Computed values

DFT (PBE) gives the (1 0 0) TiIrSi2 surface (Pmn2_1, orthorhombic) (t_film = 5.9 Å) an average nearest-neighbor distance of 2.473 Å, a film thickness (nucleus to nucleus) of 4.207 Å and a smallest interatomic separation of 2.360 Å.

PBE+D3(BJ) predicts that InSb3Te6 (Cm, monoclinic) has a calculated electronic band gap of 0.0 eV.